Simulation summary

Task: estimate the r2SCAN result for Ag2SbGaTe4 (space group Ama2).
Answer: cell volume per atom 34 Å³/atom